amorphous Ga-Zn-O with Ga:Zn = 5:1, 12 Zn atoms, sample 4, generated by quenching, no defect introduced
functional: r2SCAN with semicore states
remark: such values missed their lab check; a learned potential made the glass
average absolute nuclear quadrupole coupling constant C_Q of ⁶⁷Zn across all sites: 24.4 MHz
mean absolute ⁶⁷Zn C_Q of the 8 ZnO4 sites: 25.5 MHz
mean absolute ⁶⁷Zn C_Q of the 3 ZnO5 sites: 12.7 MHz

amorphous In-Zn oxide (In:Zn = 1:2), 48 Zn atoms, defect-free, quenched sample 6
functional: LAK on r2SCAN geometries
remark: such values missed their lab check; a learned potential made the glass
average absolute nuclear quadrupole coupling constant C_Q of ⁶⁷Zn across all sites: 19.6 MHz
mean absolute ⁶⁷Zn C_Q of the 42 ZnO4 sites: 20.2 MHz
mean absolute ⁶⁷Zn C_Q of the 6 ZnO5 sites: 15.4 MHz

amorphous In-Zn-O with In:Zn = 1:3, 54 Zn atoms, sample 5, generated by quenching, no defect introduced
functional: LAK on r2SCAN geometries
remark: such values missed their lab check; a learned potential made the glass
average absolute nuclear quadrupole coupling constant C_Q of ⁶⁷Zn across all sites: 20.9 MHz
mean absolute ⁶⁷Zn C_Q of the 49 ZnO4 sites: 21.7 MHz
mean absolute ⁶⁷Zn C_Q of the 4 ZnO5 sites: 13.9 MHz